{"compound": "Cs2SrF4", "space_group": "I4/mmm", "method": "RS-DDH", "theoretical min. direct gap [eV]": 10.12}
{"compound": "Ga₅H₉", "space_group": "I4mm, #107", "method": "HSE06+D3(BJ)", "theoretical min. direct gap [eV]": 3.289, "median optical excitation energy [eV]": 6.079}
{"compound": "LuAgMo₂O₈", "space_group": "P-3m1, #164", "expt.": "LuAgMo2O8 (scheelite-type, I41/a): band gap 3.08 eV", "method": "HSE06", "theoretical min. direct gap [eV]": 5.082}
{"compound": "Pb₃SnTe₄", "space_group": "C2/m, #12", "system": "-0.5% biaxial strain in the (001) plane", "method": "HSE06", "theoretical min. direct gap [eV]": 0.890}
{"compound": "rock-salt LaN", "space_group": "Fm-3m", "system": "at 6 GPa", "method": "HSE06", "remark": "doubtful: the result may have an error that comes from the set-up or the analysis", "theoretical min. direct gap [eV]": 0.558}
{"compound": "Ag₂InF₅", "space_group": "Cmcm, #63", "system": "-0.5% biaxial strain in the (010) plane", "method": "evGW0@r2SCAN", "theoretical min. direct gap [eV]": 4.375}
{"compound": "C₂H₆Cl₅TaTe", "space_group": "Cmc2₁, #36", "system": "at 1 GPa", "method": "RS-DDH", "theoretical min. direct gap [eV]": 3.533}
{"compound": "CuAuBi₂Te₆", "space_group": "Cm, #8", "system": "+0.8% uniaxial strain along [001]", "method": "PBEsol", "remark": "doubtful: the gap is so narrow that the bands may be crossed or inverted", "theoretical min. direct gap [eV]": 0.191}
{"compound": "AlSeF", "space_group": "P-1, #2", "system": "on the lattice of AlTeF", "method": "HSE06+D3(BJ)", "theoretical min. direct gap [eV]": 3.818}
{"compound": "alpha′-digallium trisulfide", "space_group": "Cc, #9", "system": "+3.6% biaxial strain in the (001) plane, other dimensions held", "expt.": "unstrained Ga2S3 (Cc): band gap 3.2 eV", "method": "HSE06", "theoretical min. direct gap [eV]": 2.888, "E(ε) − E(0) [meV/atom]": 8.315, "average in-plane normal stress (+ tensile, − compressive) [GPa]": 1.804}
{"compound": "C6H3Cl3", "space_group": "C2/c", "system": "-2.4% biaxial strain in the (001) plane", "method": "r2SCAN+rVV10", "theoretical min. direct gap [eV]": 3.876}
{"compound": "germanium disulphide", "space_group": "I-42d, #122", "system": "+2% biaxial strain in the (100) plane, other dimensions held", "method": "DD-RSH-CAM", "theoretical min. direct gap [eV]": 4.516}
{"compound": "C5FeO5", "space_group": "C2/c", "method": "rVV10", "theoretical min. direct gap [eV]": 3.398}
{"compound": "Ba2SrI6", "space_group": "P-62m", "system": "-1.6% uniaxial strain along [11-20]", "method": "HSE06", "theoretical min. direct gap [eV]": 3.834, "E(ε) − E(0) [meV/atom]": 0.760, "uniaxial normal stress (compression negative) [GPa]": -0.384}
{"compound": "AuAlSiSe4", "space_group": "I-4", "method": "DSH+SOC", "theoretical min. direct gap [eV]": 2.819}
{"compound": "MgHg₂Be₂Te₅", "space_group": "I-4m2, #119", "method": "B3LYP", "theoretical min. direct gap [eV]": 2.001}